{"compound": "amorphous Ge14S67Se19", "method": "r2SCAN+rVV10", "remark": "a learned potential made the glass", "density (d) [g cm⁻³]": 2.730, "elastic modulus [GPa]": 10.488, "average coordination number": 2.280, "avg. bond length [angstrom]": 2.198, "formation energy per atom (E_form) [eV/atom]": -0.056}
{"compound": "glassy Si–Ge–B–O (23.1 at.% Si, 6.8 at.% Ge, 4.1 at.% B and 66 at.% O)", "method": "r2SCAN+rVV10", "remark": "a learned potential made the glass", "density (d) [g cm⁻³]": 2.454, "elastic modulus [GPa]": 56.783, "mean cationic coordination number ⟨CN⟩": 3.872, "avg. bond length [angstrom]": 1.623, "formation energy per atom (E_form) [eV/atom]": -2.663}